Formula & Space group & System & Functional & Remark & Atomic volume [Å^3/atom] \\
\hline
Hg2STe & P3m1 & - & MACE-MPA-0 (machine-learned potential) & - & 32.2 \\
HfZr3N4 & P-3m1 & at 12 GPa & MACE-MPA-0 (machine-learned potential) & - & 11.6 \\
In3Ga5Sb8 & Pm & +0.5% uniaxial strain along [001] & PET-OMAD-S (machine-learned potential) & - & 30.9 \\
CoAu2CuSn4 & P2/m & +1.5% uniaxial strain along [001] & r²SCAN & - & 20.0 \\
MgZn2O3 & No. 156 & P3m1 configuration, 33% heteroatomic pairs & rigid-ion Morse (force field) & - & 11.8 \\
SrCaTi2O6 & P4mm & - & rigid-ion Morse (force field) & doubtful & 11.7 \\
Sc2HfSiO7 & Cm & - & PBE & - & 13.4 \\
CuPt-ordered GaAs0.5Sb0.5 & - & uniaxial strain ε = -2% along [1-100] & LDA & - & 24.8 \\
InGaAlSb3 & No. 156 & - & PBEsol & - & 30.8 \\
ordered AlP0.25As0.75 & No. 38 & (001) plane strained biaxially by +1.5% & PET-OMat-S+D3(BJ) (machine-learned potential) & - & 22.4 \\
YSc2InN4 & I4/mmm & - & PBE & - & 12.8 \\
RhCo & P-6m2 & - & MACE-MPA-0 (machine-learned potential) & - & 12.9 \\
Ga6P5As & No. 25 & - & GFN1-xTB (tight binding) & - & 22.7 \\
ZnInAlO4 & No. 74 & - & PET-OMAD-S (machine-learned potential) & - & 11.1 \\
ordered Sn0.4Ge0.6Te & No. 12 & - & PBEsol & - & 27.8 \\
Nb2S5 & I4/mmm & - & SevenNet-0 (machine-learned potential) & - & 34.5 \\
ScAlGaN3 & No. 8 & - & SevenNet-l3i5 (machine-learned potential) & - & 12.3 \\
CaCoCO2 & No. 123 & - & PBE & - & 11.1 \\
Zr3Nb3C2N4 & No. 99 & (001) plane strained biaxially by -1.5% & PET-MAD-S 1.6 (machine-learned potential) & - & 11.5 \\
NbMo & Cmmm & at 8 GPa & MACE-MPA-0 (machine-learned potential) & - & 16.3 \\
ordered Ge0.0625Si0.9375 & No. 38 & (010) plane strained biaxially by +1% & PBEsol & - & 20.6 \\
rock-salt tin monophosphide & - & uniaxial strain ε = -3% along [001] & vdW-DF2 & - & 25.1 \\
ZrTa2 & I4/mmm & +3% uniaxial strain along [001] & PBE & - & 20.0 \\
NaAsTe2 & P4/mbm & - & PET-OMat-S (machine-learned potential) & - & 29.0 \\